Computed values

Calculations on Nb₂FeAu [P4/mmm, no. 123] with r²SCAN yield a Curie-Weiss temperature θCW of 88 K.
Calculations on Ca4SbPO [I4mm] with r2SCAN + spin-orbit coupling yield a ni(600 K) of 3.7e+13 cm^-3.
With r²SCAN, we obtain for Mg₂Ir₅AlP₂ [P4/mbm, no. 127] a visible light transmission (VLT) through a 10 nm film of 31 %.
Calculations on scheelite-type EuMoO₄ with r2SCAN+U yield a Curie transition temperature of 5.4 K, a magnetic transition temperature from mean-field theory (MFT) of 6.7 K, a Curie-Weiss temperature θCW of 6.7 K, a spin-wave bandwidth of 0.75 meV, a spin-wave stiffness of 2.3 meV Å² and an exchange stiffness constant Aex of 0.08 pJ/m.
Calculations on Co3InN [Pm-3m] with r²SCAN yield a root-mean-square displacement of Co along one axis at 0 K of 0.040 Å, a root-mean-square displacement of In along one axis at 0 K of 0.033 Å and a root-mean-square displacement of N along one axis at 0 K of 0.050 Å.
With r2SCAN with HSE06 band edges, we obtain for Cdᵢ in Ag₂CdO₄ [I4₁/a, no. 88] (equilibrated with the crystal's decomposition phases) (remark: further charges may be stable) a midgap formation energy of 2.43 eV.
Calculations on Ti2Rh5Ir [Pbam] with r²SCAN yield an electric field gradient Vzz at Ir of -7.06 ×10²¹ V/m² and an asymmetry parameter of the electric field gradient at Ir of 0.16.
Calculations on Mn_{Cd} in HgCd₃Cl₈ [R3̄m, no. 166] with r2SCAN+rVV10 with HSE06 band edges yield a transition level ε(2+/+) measured from the VBM of 0.36 eV, a transition level ε(2+/+) measured down from the CBM of 3.42 eV, a transition level ε(+/0) measured from the VBM of 1.16 eV and a transition level ε(+/0) measured down from the CBM of 2.62 eV.
Calculations on Rb₂CuAuS₂ [C2/m, no. 12] with r2SCAN+rVV10 yield an electric field gradient Vzz at Au of -50.0 ×10²¹ V/m², an asymmetry parameter of the electric field gradient at Au of 0.32, a magnitude of the Au quadrupole coupling constant of 661 MHz and a position of the highest-frequency peak in the gold NQR spectrum of 336 MHz.
Calculations on YRhIr₂B₂ [Cmmm, no. 65] with r²SCAN yield an asymmetry parameter of the electric field gradient at Rh of 0.59, an electric field gradient Vzz at Ir of 18.4 ×10²¹ V/m² and an asymmetry parameter of the electric field gradient at Ir of 0.66.
With r2SCAN with HSE06 band edges, we obtain for Mn_{Mg} in α-Mg₃As₂ (at the allowed chemical potentials that minimize its formation energy) (remark: further charges may be stable) a ΔEf(q = +1) with the Fermi energy at the VBM of 0.24 eV and a ΔEf(q = 0) with the Fermi energy at the VBM of 0.24 eV.
With r2SCAN + spin-orbit coupling, we obtain for CoNi₃Rh₂ [C2/m, no. 12] an anisotropy constant K of 0.68 MJ/m³, a magnetic anisotropy energy (MAE) of 0.076 meV per magnetic atom, a μ₀H_a of 1.7 T, a hardness parameter κ of 0.92 and an upper limit of the energy product of 201 kJ/m³.
Calculations on C13H9N4S3 [P-1] with r2SCAN+rVV10 yield a V/N of 10.6 Å³/atom.
With r2SCAN+rVV10 with HSE06 band edges, we obtain for W on V's site in AgVO3·H2O [Pnma] (in the growth that favours it most) (remark: further charges may be stable) a ΔEf(q = +1) with the Fermi energy at the VBM of -0.97 eV.
With r2SCAN+rVV10, we obtain for KLiHgBr₄ [P2₁/m, no. 11] an electric field gradient Vzz at Hg of -26.0 ×10²¹ V/m², an asymmetry parameter of the electric field gradient at Hg of 0.94, a magnitude of the Hg quadrupole coupling constant of 243 MHz and a position of the highest-frequency peak in the mercury NQR spectrum of 138 MHz.
Calculations on V₇Si [I4/mmm, no. 139] with r²SCAN yield a magnetic moment per atom of 0.00 μB/atom.
With r2SCAN + spin-orbit coupling, we obtain for Mn₂Al₅ [C2/m, no. 12] an anisotropy constant K of 0.17 MJ/m³ and a magnetic anisotropy energy (MAE) of 0.053 meV per magnetic atom.
Calculations on electron carriers in cubic CsLiMoO₄ with HSE06 + spin-orbit coupling yield a Seebeck coefficient at 900 K and a carrier concentration of 1e+18 cm⁻³ of -821 uV/K, a Seebeck coefficient at 900 K and a carrier concentration of 1e+19 cm⁻³ of -623 uV/K, a Seebeck coefficient at 900 K and a carrier concentration of 1e+20 cm⁻³ of -425 uV/K and a Seebeck coefficient at 900 K and a carrier concentration of 1e+21 cm⁻³ of -228 uV/K.
With r2SCAN + spin-orbit coupling, we obtain for Zr₃Fe₅Co₃Al [R3m, no. 160] an anisotropy constant K of -0.48 MJ/m³ and a magnetic anisotropy energy (MAE) of -0.063 meV per magnetic atom.
With r2SCAN + spin-orbit coupling, we obtain for Ti₆Mn₅Co [Immm, no. 71] a μ_orb of Co (spins ∥ b) of 0.040 Bohr magnetons.
With r2SCAN + spin-orbit coupling, we obtain for Sr₃Ga₂P₄ [Pnnm, no. 58] (remark: The undoped crystal's own electrons and holes change the coefficient by 10 μV/K or more up to 10¹⁹ per cm³ at 900 K, and the second set's often at heavier doping and lower temperature too. Those values hang on the gap, and on giving electrons and holes the same relaxation time. r2SCAN usually makes a gap too narrow. HSE06 gives these bands a gap of 1.20 eV) an intrinsic Seebeck coefficient along the b axis at 900 K of 235 uV/K.
With r2SCAN + spin-orbit coupling, we obtain for Y₂MnFe [R3m, no. 160] an anisotropy constant K of 0.051 MJ/m³ and a magnetic anisotropy energy (MAE) of 0.015 meV per magnetic atom.
With HSE06, we obtain for a Hf_{Al}-Ca_{La} pair in rhombohedral perovskite LaAlO₃ a pair binding energy (> 0 is attractive) for Ca_{La} (q = 0) + Hf_{Al} (q = +1) ⇌ (Ca_{La}–Hf_{Al}) (q = +1) of 0.15 eV and a pair binding energy (> 0 is attractive) for Ca_{La} (q = -1) + Hf_{Al} (q = +1) ⇌ (Ca_{La}–Hf_{Al}) (q = 0) of 0.24 eV.
With r2SCAN + spin-orbit coupling, we obtain for hole-type charge carriers in WMo₃Se₈ [P6̄m2, no. 187] (remark: The undoped crystal's own electrons and holes change the coefficient by 10 μV/K or more up to 10¹⁸ per cm³ at 900 K, and the second set's often at heavier doping and lower temperature too. Those values hang on the gap, and on giving electrons and holes the same relaxation time. r2SCAN usually makes a gap too narrow) a highest power factor normalised by the relaxation time at 300 K of 4.5 ×10¹⁰ W/(m K² s), a highest power factor normalised by the relaxation time at 600 K of 14 ×10¹⁰ W/(m K² s) and a highest power factor normalised by the relaxation time at 900 K of 28 ×10¹⁰ W/(m K² s).